First-principles data

DFT-r2SCAN predicts that Bi2 Ru1 Zr6 [P-62m, no. 189] has an electrons per atom (filled shells, Bi 6p) of 3.6 and a band centre from the Fermi level (filled shells, Bi 6p) of -3.52 eV.

r2SCAN+rVV10 predicts that C$_{10}$H$_{18}$O$_7$ [P2$_1$, no. 4] has an electrons per atom (filled shells, C 2p) of 2.7, a band centre from the valence band top (filled shells, C 2p) of -4.90 eV, an electrons per atom (filled shells, H 1s) of 0.7, a band centre from the valence band top (filled shells, H 1s) of -4.98 eV, an electrons per atom (filled shells, O 2p) of 4.6 and a band centre from the valence band top (filled shells, O 2p) of -3.44 eV.

r2SCAN+rVV10 gives PbHCl3 [P-1] an electrons per atom (filled shells, Pb 6s) of 2.0, a band centre from the valence band top (filled shells, Pb 6s) of -5.84 eV, an electrons per atom (filled shells, Pb 6p) of 1.3, an electrons per atom (filled shells, H 1s) of 0.5, a band centre from the valence band top (filled shells, H 1s) of -5.48 eV and an electrons per atom (filled shells, Cl 3p) of 5.4.

r2SCAN+rVV10 predicts that Ba2NiSb2 [C2/m] has an electrons per atom (filled shells, Ba 5p) of 6.0, a band centre from the Fermi level (filled shells, Ba 5p) of -13.57 eV, an electrons per atom (filled shells, Ni 3d) of 9.0, a band centre from the Fermi level (filled shells, Ni 3d) of -1.20 eV, an electrons per atom (filled shells, Sb 5s) of 1.8 and a band centre from the Fermi level (filled shells, Sb 5s) of -8.80 eV.

DFT-r2SCAN gives Ga2 Mg1 Pd5 [I4/mmm, no. 139] an electrons per atom (filled shells, Pd 4d) of 9.4, a band centre from the Fermi level (filled shells, Pd 4d) of -3.14 eV, an electrons per atom (filled shells, Ga 4s) of 1.3, a band centre from the Fermi level (filled shells, Ga 4s) of -6.66 eV, an electrons per atom (filled shells, Ga 4p) of 2.1 and a band centre from the Fermi level (filled shells, Ga 4p) of -3.98 eV.

r2SCAN+U gives BaTm2CuO5 [Pnma] an electrons per atom (filled shells, Ba 5p) of 5.9, a band centre from the valence band top (filled shells, Ba 5p) of -10.91 eV, an electrons per atom (filled shells, Tm 5d) of 1.3, a band centre from the valence band top (filled shells, Tm 5d) of -2.79 eV, an electrons per atom (filled shells, Cu 3d) of 9.2 and a band centre from the valence band top (filled shells, Cu 3d) of -3.54 eV.

DFT-r2SCAN predicts that Ag1 Cu3 S2 [Ibam, no. 72] has an electrons per atom (filled shells, Ag 4d) of 9.9, a band centre from the valence band top (filled shells, Ag 4d) of -3.75 eV, an electrons per atom (filled shells, Cu 3d) of 9.7, a band centre from the valence band top (filled shells, Cu 3d) of -1.90 eV, an electrons per atom (filled shells, S 3p) of 5.0 and a band centre from the valence band top (filled shells, S 3p) of -4.03 eV.

DFT-r2SCAN gives Cu2GaBSe4 [I-4] an electrons per atom (filled shells, Cu 3d) of 9.8, a band centre from the valence band top (filled shells, Cu 3d) of -1.95 eV, an electrons per atom (filled shells, Ga 4s) of 1.1, a band centre from the valence band top (filled shells, Ga 4s) of -7.98 eV, an electrons per atom (filled shells, Ga 4p) of 1.8 and an electrons per atom (filled shells, B 2p) of 2.3.

r2SCAN+rVV10 gives Ba6 Br2 S1 Se3 [C2/m, no. 12] an electrons per atom (filled shells, Br 4p) of 5.8 and a band centre from the Fermi level (filled shells, Br 4p) of -6.33 eV.

r2SCAN+rVV10 predicts that Cd1 K1 Sb1 Se3 [P2$_1$/m, no. 11] has an electrons per atom (filled shells, K 3p) of 6.0, a band centre from the valence band top (filled shells, K 3p) of -13.52 eV, an electrons per atom (filled shells, Cd 4d) of 10, a band centre from the valence band top (filled shells, Cd 4d) of -8.02 eV, an electrons per atom (filled shells, Sb 5s) of 1.9 and a band centre from the valence band top (filled shells, Sb 5s) of -7.92 eV.

r2SCAN+rVV10 predicts that Br6 K2 Sc1 Tl1 [R3, no. 146] has an electrons per atom (filled shells, Br 4p) of 5.5 and a band centre from the valence band top (filled shells, Br 4p) of -1.59 eV.

DFT-r2SCAN gives Bi2 Pd3 Sr1 [C2/m, no. 12] an electrons per atom (filled shells, Pd 4d) of 9.5, a band centre from the Fermi level (filled shells, Pd 4d) of -2.80 eV, an electrons per atom (filled shells, Bi 6s) of 1.8, a band centre from the Fermi level (filled shells, Bi 6s) of -11.27 eV, an electrons per atom (filled shells, Bi 6p) of 3.5 and a band centre from the Fermi level (filled shells, Bi 6p) of -3.18 eV.